PBEsol gives the (101̄0) surface plane of Co-Ni-Ga compound Co₂NiGa₃ (P3̄m1, No. 164) (10.5 Å thick film) a net magnetization of 0.0 μB/atom. PBEsol predicts that the (010) surface plane of In₂MnZr₂S₆ (indium manganese zirconium sulfide) (C2/m, No. 12) (5.4 Å thick film) (remark: not the ground state) has a net magnetization of 0.3 μB/atom. r²SCAN+D3(BJ) predicts that Rb2ReCl6 (Fm-3m) (remark: not the ground state) has a net magnetization of 0.3 μB/atom. PBEsol predicts that a (001)-oriented slab of MgRuO₄ (magnesium ruthenium oxide) (film thickness ca. 8 Å, Miller indices {101} in the underlying tetragonal lattice, S substitution at the outermost O positions) (remark: doubtful: the cells may be in different spin or electronic states, so their differences needn't come from the stated change) has a net magnetization of 0.2 μB/atom. r2SCAN gives the (001) surface of Ni4ZnO5 (Immm) (21.9 Å film) (remark: not the ground state) a net magnetization of 0.8 μB/atom. PBEsol predicts that the (110) surface of Rh8Co (I4/mmm) (11.3 Å film) (remark: not the ground state) has a net magnetization of 0.2 μB/atom. PBEsol predicts that the (111) surface of RhNi3 (Pm-3m) (6.2 Å film) (remark: doubtful) has a net magnetization of 0.8 μB/atom. r²SCAN+rVV10 predicts that the (101̄0) surface plane of Sc-Co-Ga compound Sc₂Co₃Ga (P6₃/mmc, No. 194) (12.9 Å thick film) has a net magnetization of 0.7 μB/atom.